Computed values

| Formula | Case | Method | Remark | Calculated energy band gap [eV] |
|---|---|---|---|---|
| heterobilayer of HfSSe over HfSe2, stacked AbC BaC, with atomic planes Se, Hf, S from the bottom up in the upper layer | stacking notation starts at the bottom, capitals mark anions, common in-plane lattice imposed on the layers | HSE06 on r2SCAN+rVV10 geometries | not checked against measurements | 1.15 |